{"formula": "La2ScZrPt2", "sg": "Ibam", "xc": "DFT (r2SCAN)", "V_zz at the La nucleus [×10²¹ V/m²]": 2.07, "asymmetry parameter of the electric field gradient at La": 0.11, "La quadrupolar coupling magnitude [MHz]": 10.3, "highest La NQR frequency [MHz]": 2.20}
{"formula": "CrSnO2", "sg": "R-3m", "xc": "DFT (r2SCAN)", "Weiss temperature [K]": 10}
{"formula": "BaLaMg2", "sg": "P4/mmm", "xc": "DFT (r2SCAN)", "V_zz at the La nucleus [×10²¹ V/m²]": 6.96, "asymmetry parameter of the electric field gradient at La": 0.00}
{"formula": "cubic PbS (100) on a cubic Sc2O3 (100) substrate", "xc": "r2SCAN+rVV10 with HSE06 band edges", "remark": "this method missed its lab check", "conduction-band edge of PbS above that of Sc2O3 [eV]": -2.48}
{"formula": "Cu2MgO4", "sg": "I41/a", "case": "Cu-on-Mg antisite defect (Cu_Mg), Δμ from equilibrium with the host's decomposition products", "xc": "r2SCAN with HSE06 band edges", "formation energy in the 0 charge state with the Fermi level at the valence band maximum [eV]": 0.67}
{"formula": "Ag2HgSnSeS3", "sg": "Cm", "xc": "r2SCAN+rVV10", "√⟨u_a²⟩ of Sn at 298 K [Å]": 0.122, "r.m.s. amplitude of vibration of tin parallel to the b axis at 298 K [Å]": 0.121, "square root of the c-axis mean-square displacement (MSD) of Sn at 298 K [Å]": 0.127, "√⟨u_a²⟩ of Se at 298 K [Å]": 0.139, "r.m.s. amplitude of vibration of selenium parallel to the b axis at 298 K [Å]": 0.253, "square root of the c-axis mean-square displacement (MSD) of Se at 298 K [Å]": 0.157}
{"formula": "Sc3ZnAl", "sg": "Cmcm", "xc": "DFT (r2SCAN)", "electron population outside the atomic regions per formula unit": 0.30}
{"formula": "La2PtIn", "sg": "Cmcm", "xc": "DFT (r2SCAN)", "V_zz at the Pt nucleus [×10²¹ V/m²]": -42.8, "asymmetry parameter of the electric field gradient at Pt": 0.11}
{"formula": "CsSm(CO3)2", "sg": "C2/c", "case": "Mg on Sm's site, in the growth that favours it most", "xc": "r2SCAN with HSE06 band edges", "remark": "further charges may be stable", "formation energy (E_F = E_g/2) [eV]": 0.30}
{"formula": "Sr3Ti2O5F4", "sg": "I4/mmm", "xc": "r2SCAN + spin-orbit coupling", "thermopower of the undoped material at 900 K assuming DOS-proportional scattering [μV K⁻¹]": -367}
{"formula": "NbSn2–InAlAs2 (001) interface", "xc": "DFT (r2SCAN)", "interfacial energy per unit area (γ_int) [J/m²]": 0.86}
{"formula": "FeAuZn6", "sg": "P4/mmm", "xc": "r2SCAN + spin-orbit coupling", "Fe orbital moment for magnetization along the c axis [μB]": 0.050, "orbital moment of Fe for a-axis magnetisation [μB]": 0.056}
{"formula": "Sr2IrNbO6", "sg": "P21/m", "case": "193Ir Mössbauer spectrum", "xc": "DFT (r2SCAN)", "Mössbauer quadrupole splitting of iridium [mm/s]": 0.98, "V_zz at the Ir nucleus [×10²¹ V/m²]": 6.10, "asymmetry parameter of the electric field gradient at Ir": 0.50}
{"formula": "Li3OsCl8", "sg": "C222", "case": "189Os Mössbauer effect", "xc": "DFT (r2SCAN)", "Mössbauer quadrupole coupling of osmium [mm/s]": -7.08, "V_zz at the Os nucleus [×10²¹ V/m²]": -9.94, "asymmetry parameter of the electric field gradient at Os": 0.13}
{"formula": "K2HgCdF6", "sg": "P21/c", "xc": "DFT (r2SCAN)", "Hg quadrupolar coupling magnitude [MHz]": 24.5, "highest Hg NQR frequency [MHz]": 13.0}
{"formula": "zircon-type scandium vanadate", "case": "Sc-site Sm, at the chemical potential limit most favorable to the defect", "xc": "r2SCAN with HSE06 band edges", "remark": "further charges may be stable", "formation energy in the 0 charge state with the Fermi level at the valence band maximum [eV]": 0.51}
{"formula": "V2O3", "sg": "P21/c", "xc": "r2SCAN + spin-orbit coupling", "MAE density [MJ/m³]": 0.29, "magnetocrystalline anisotropy energy [meV per magnetic atom]": 0.050}
{"formula": "orthorhombic MgSiO3 perovskite", "case": "Mg interstitial (Mg_i)", "xc": "hybrid DFT (HSE06)", "remark": "further charges may be stable", "(2+/0) charge transition level above the VBM [eV]": 4.43, "(2+/0) charge transition level below the CBM [eV]": 3.50}
{"formula": "Ba2Pt4AgBi3", "sg": "P-4m2", "xc": "r2SCAN+rVV10", "asymmetry parameter of the electric field gradient at Ba": 0.28}
{"formula": "Mg3Ir", "sg": "P63cm", "case": "193Ir Mössbauer effect", "xc": "DFT (r2SCAN)", "Mössbauer quadrupole splitting of iridium [mm/s]": -0.71, "V_zz at the Ir nucleus [×10²¹ V/m²]": -4.41, "asymmetry parameter of the electric field gradient at Ir": 0.49}
{"formula": "La2NbIr4Ge3", "sg": "P-4m2", "xc": "DFT (r2SCAN)", "asymmetry parameter of the electric field gradient at La": 0.15}
{"formula": "BaIr2Ga2", "sg": "I4/mmm", "xc": "DFT (r2SCAN)", "Ir quadrupolar coupling magnitude [MHz]": 489, "highest Ir NQR frequency [MHz]": 244}
{"formula": "Ba5Si2N6", "sg": "P212121", "case": "S dopant on a N site (S_N), Wyckoff position 4a at (0.14, 0.56, 0.56), chemical potentials set by the host's decomposition phases", "xc": "r2SCAN with HSE06 band edges", "remark": "further charges may be stable", "formation energy in the +1 charge state with the Fermi level at the valence band maximum [eV]": 0.68}
{"formula": "diamond-cubic Ge", "sg": "Fd-3m", "case": "divacancy (V2) (V_Ge–V_Ge)", "xc": "hybrid DFT (HSE06)", "remark": "another spin is within 0.1 eV", "total magnetization for charge state q = 0 [μB]": 0, "total magnetization for charge state q = -1 [μB]": 1}
{"formula": "In3GaN4", "sg": "Cm", "case": "interstitial N, in equilibrium with the phases into which the crystal would decompose", "xc": "r2SCAN with HSE06 band edges", "remark": "further charges may be stable", "formation energy in the +2 charge state with the Fermi level at the valence band maximum [eV]": 0.70}
{"formula": "Zr3Ru2Ir", "sg": "P4/mmm", "case": "193Ir Mössbauer effect", "xc": "DFT (r2SCAN)", "Mössbauer quadrupole splitting of iridium [mm/s]": -1.25, "V_zz at the Ir nucleus [×10²¹ V/m²]": -8.09, "asymmetry parameter of the electric field gradient at Ir": 0.00}
{"formula": "Ga (010)–WS2 monolayer interface", "xc": "r2SCAN+rVV10", "vacuum level shift on adding the 2D layer [eV]": -0.009}
{"formula": "BaPr2Sc2O7", "sg": "P42/mnm", "case": "Pr-on-Ba antisite defect (Pr_Ba), in the growth environment that most promotes this defect", "xc": "r2SCAN with HSE06 band edges", "remark": "further charges may be stable", "formation energy (E_F = E_g/2) [eV]": -0.94}
{"formula": "Y3Pd2Si3", "sg": "Cmcm", "case": "conduction-band electrons", "xc": "r2SCAN + spin-orbit coupling", "remark": "The undoped crystal's own electrons and holes change the coefficient by 10 μV/K or more up to 10²¹ per cm³ at 300 K, up to 10²¹ at 600 K and up to 10²¹ at 900 K, and the second set's often at heavier doping and lower temperature too. Those values, of which some even have their sign reversed, hang on the overlap, and on giving electrons and holes the same relaxation time. HSE06 gives these bands no gap", "Seebeck coefficient (1e+21 cm⁻³ doping, 300 K) [μV K⁻¹]": 4}
{"formula": "alpha-Al2O3", "sg": "R-3c", "case": "Hf dopant on an Al site (Hf_Al)", "xc": "r2SCAN with HSE06 band edges", "(1+/0) charge transition level above the VBM [eV]": 6.82, "(1+/0) charge transition level below the CBM [eV]": 1.28, "(0/1−) charge transition level above the VBM [eV]": 7.61, "(0/1−) charge transition level below the CBM [eV]": 0.49, "(1−/2−) charge transition level above the VBM [eV]": 8.06, "(1−/2−) charge transition level below the CBM [eV]": 0.03}
{"formula": "Sc5Mg2Ir2Au", "sg": "P4/mbm", "case": "193Ir Mössbauer spectrum", "xc": "DFT (r2SCAN)", "Mössbauer quadrupole splitting of iridium [mm/s]": 3.23, "V_zz at the Ir nucleus [×10²¹ V/m²]": 19.3, "asymmetry parameter of the electric field gradient at Ir": 0.72}
{"formula": "Y5Cu2Au", "sg": "I4/mcm", "case": "197Au Mössbauer effect", "xc": "DFT (r2SCAN)", "Mössbauer quadrupole splitting of gold [mm/s]": -0.50, "V_zz at the Au nucleus [×10²¹ V/m²]": -4.67, "asymmetry parameter of the electric field gradient at Au": 0.00}